Calculated properties

formula  symmetry  case  functional  result
Al1 Sc3  P6<sub>3</sub>/mmc, no. 194  -  DFT (r2SCAN)  mean ε2 of the transitions between bands from 800 to 2500 nm 29.1; mean absorption of a small sphere in water from 700 to 1350 nm 5.4 μm² per μm³; mean absorption of a small sphere in water from 400 to 700 nm 19.4 μm² per μm³
Cs1 I2 In1  P2<sub>1</sub>/c, no. 14  -  hybrid DFT (HSE06)  theoretical least direct gap 2.51 eV
O8 P2 Sb1 Y1  I-4m2, no. 119  -  hybrid DFT (HSE06)  theoretical least direct gap 5.22 eV; theoretical band gap with spin-orbit coupling 4.98 eV; density 4.53 g/cm³; energy above competing phases 72 meV/atom
Co2 Ni15 Sc2  R-3m, no. 166  -  DFT (r2SCAN)  largest atomic moment 1.98 μB; magnetisation 0.58 T; size of the spin polarisation at Fermi level 68 %; lead of parallel spins over the best other order 23 meV per magnetic atom
La2 O3 Y1  P-3m1, no. 164  -  DFT (r2SCAN)  resistivity at 300 K of a square wire 8 nm wide in r2SCAN, with any correction for spin-orbit coupling 62.6 μΩ cm; Drude lifetime of the electrons at 300 K in r2SCAN, with any correction for spin-orbit coupling 4.5 fs; phonon-limited resistivity at 77 K by Ziman's formula in r2SCAN, with any correction for spin-orbit coupling 7.51 μΩ cm; plasma energy in r2SCAN, with any correction for spin-orbit coupling 4.69 eV; rise of the phonon-limited resistivity with temperature at 300 K 0.374 % per K; ratio of the highest to the lowest resistivity by direction in r2SCAN, with any correction for spin-orbit coupling 1.03
Y2HfO5  Pnma  -  DFT (r2SCAN)  electronic permittivity 4.56; lowest optical vibration at Γ 78 cm⁻¹; highest vibration at Γ, with the longitudinal shift 679 cm⁻¹
Cd1 O4 Sc2  Fd-3m, no. 227  -  r2SCAN+rVV10  volume 12.9 Å³/atom
alpha-zinc orthovanadate  -  -  DFT (r2SCAN)  lattice thermal conductivity in its best direction at 300 K by the Boltzmann equation in r2SCAN 3.84 W/(m K)
Be1 Cd1 Ge2 P4  I-4, no. 82  -  Boltzmann equation in the hybrid HSE06  share of the lattice thermal conductivity that is tunnelling between modes at 300 K by the Boltzmann equation in HSE06 0.26 %; ratio of the best direction's lattice thermal conductivity to the worst's at 300 K by the Boltzmann equation in HSE06 1.17; lattice thermal conductivity in its worst direction at 300 K by the Boltzmann equation in HSE06 19.40 W/(m K); mean width of the phonons, as a share of their frequency, at 300 K by the Boltzmann equation in HSE06 0.44 %; mean lattice thermal conductivity in HSE06 at 300 K 21.5 W/(m K)
As2 Ba1 Pd2  P4/mmm, no. 123  (113) surface  DFT (r2SCAN)  surface energy 0.71 J/m2
In2 Pb1 Se2 Te2  Cccm, no. 66  (001) surface  r2SCAN+rVV10  surface energy 0.28 J/m2
Sc6 Se5 Si1  C2/m, no. 12  (10-1) surface  DFT (r2SCAN)  surface energy 0.62 J/m2